First-principles data

scandium palladium germanide Sc₃Pd₂Ge₄ (space group C2/m), neutral hydrogen interstitial (Hᵢ), 27-atom host supercell, chemical potentials taken from the elemental phases | HSE (remark: doubtful: it includes the strain energy of another functional's geometry) | formation energy 0.36 eV
intermetallic Ag₅PdAl (space group P1) | EAM (force field) | volume 16.5 Å³ per atom
TeSe₂, phosphorus at the selenium position (P_Se) in a sheet, substituted fraction x = 1/24 | SCAN+rVV10 | net spin moment of the cell 1 μB | largest spin moment on one atom 0.044 μB
niobyl arsenate (NbAsO₅) (space group P4/n), (100)-oriented surface, thickness t = 13.2 Å | GGA-PBEsol | ionization potential 7.92 eV
intermetallic CaMgGa₂ (space group P4/mmm), lead at the gallium position (Pb_Ga), substituted fraction x = 1/16 | TASK | density of states within about 0.4 eV of the Fermi level 0.278 states/eV per atom
intermetallic WCo (112̄0) (space group R3̄m), thickness t = 4.0 Å | r²SCAN | work function 4.07 eV
scandium gallium aluminum nitride ScGa₂Al₃N₆ (space group P3m1), oxygen at the nitrogen position (O_N) (site 4 of 6), substituted fraction x = 1/18 | MACE-MPA-0 (machine-learned potential) | substitution energy -2.01 eV
intermetallic CaNiIn₂, slab cut parallel to the (001) plane, thickness of about 8 Å, with substitution of the outermost In by Cd | r²SCAN | density of states within about 0.2 eV of the Fermi level 0.482 states/eV per atom
CaPdSn2 (space group Cmcm) | GGA-PBEsol | density of states within about 0.4 eV of the Fermi level 0.356 states/eV per atom
BaFeP (space group P4/nmm), (101) surface, 10.6 Å film | BEEF-vdW | work function 3.27 eV
NbCo5 (space group Cmmm) | GGA-PBEsol | formation energy -0.07 eV per atom
KPb2C2O6F (space group P63/mmc), sheet, 2 layers | vdW-DF-C09 | mean electron effective mass 0.94 electron masses
Ag₂SnSbTe₄ (space group P2/m), bismuth at the antimony position (Bi_Sb), substituted fraction x = 1/4 | r²SCAN | density of states within about 0.4 eV of the Fermi level 0.274 states/eV per atom
indium titanium oxide In₂TiO₃ (space group Pnma), (100)-oriented surface, thickness t = 12.0 Å | GGA-PBEsol | electron affinity 3.64 eV
stannite-type copper zinc tin sulphide | HSE | lattice constant a 5.432 Å | lattice constant c 10.95 Å [experiment: a = 5.427, c = 10.848 Å (kesterite, powder, X-ray diffraction)]
intermetallic Sc₅Co₂In₄ (100) (space group Pbam), thickness t = 7.5 Å | r²SCAN | surface energy 1.31 J/m²
Mg5STeSe3 (space group Cm) | HSE | density 3.213 g/cm³ | mean distance to the nearest neighbour 2.549 Å | lattice constant a 22.10 Å | lattice constant b 4.233 Å | lattice constant c 5.945 Å | β of the conventional cell 105.6 °
ordered Cd₀.₅Hg₀.₅S (110) (space group I4̄2d), thickness t = 6.2 Å | GGA-PBEsol | ionization potential 5.70 eV
ordered Mg₀.₄Cd₀.₆Te (100) (space group Imm2), thickness t = 6.9 Å | WC | electron affinity 3.35 eV
zirconium vanadium boride ZrV₂B₂ (space group I4/mmm), (100)-oriented surface, thickness t = 5.1 Å | r²SCAN (remark: doubtful) | work function 3.92 eV
scandium telluride Sc₃Te₄ (space group Cmmm) | HISS | density of states within about 0.4 eV of the Fermi level 0.300 states/eV per atom
intermetallic IrPd₂Sn₄ (101̄1) (space group R3̄m), thickness t = 10.8 Å | GGA-PBEsol | density of states within about 0.2 eV of the Fermi level 0.512 states/eV per atom
intermetallic Au₄Cu₅Zn (100) (space group C2/m), thickness t = 13.4 Å | HSEsol (remark: doubtful: it includes the strain energy of another functional's geometry) | surface energy 1.39 J/m²
Sn₄AsTe₂S (space group P2/m), neutral interstitial tin (Snᵢ), supercell of 32 atoms | r2SCAN+rVV10 | density of states within about 0.4 eV of the Fermi level 0.246 states/eV per atom